Compound  Symmetry  System  Theory  Result
Hf3ZrN4  P63/mmc  (10-11) surface  r2SCAN  surface energy 2.23 J/m2
2H-molybdenum diselenide  -  -  optB86b-vdW  barrier to sliding 2.80 meV/Å²; barrier to sliding, at the harder gap if there are two 2.80 meV/Å²
NaBa4Sc2B8O18ICl2  #102  -  r2SCAN  electronic permittivity 3.03; lowest optical vibration at Γ 22 cm⁻¹; highest vibration at Γ, with the longitudinal shift 1424 cm⁻¹; mean frequency of the polar vibrations 121 cm⁻¹
vanadium dioxyfluoride  #51  -  r2SCAN+U  density 2.91 g/cm³